V9Mo2 (space group C2/m), (110) surface, 11.9 Å film by DFT (PBEsol) => surface energy per unit area 3.06 J m⁻²
Sc5IrNi4(110) surface (space group P4/mmm), 8.8 Å slab by DFT (r2SCAN) => surface energy per unit area 1.52 J m⁻²
Ag3Cu2(110) surface (space group I4/mmm), 7.9 Å slab by DFT (LDA) (remark: doubtful: it includes the strain energy of another functional's geometry) => surface energy per unit area 1.43 J m⁻²
V5Cr4(110) surface (space group I4/mmm), 12.3 Å slab by PET-MAD-S 1.6 (machine-learned potential) => surface energy per unit area 3.14 J m⁻²
Zr4NbPd3(110) surface (space group P4/mmm), 12.0 Å slab by HSEsol (remark: doubtful: it includes the strain energy of another functional's geometry) => surface energy per unit area 1.81 J m⁻²
BaAgBi (space group P-6m2), (11-20) surface, 12.2 Å film by N12-SX (remark: doubtful: it includes the strain energy of another functional's geometry) => surface energy per unit area 0.60 J m⁻²
LaNiCu2 (space group P-1), (001) surface, 12.0 Å film by MACE-MPA-0 (machine-learned potential) => surface energy per unit area 0.79 J m⁻²
YNiAl4Ge2(11-20) surface (space group R-3m), 10.2 Å slab by hybrid DFT (HSE06) (remark: doubtful: it includes the strain energy of another functional's geometry) => surface energy per unit area 1.37 J m⁻²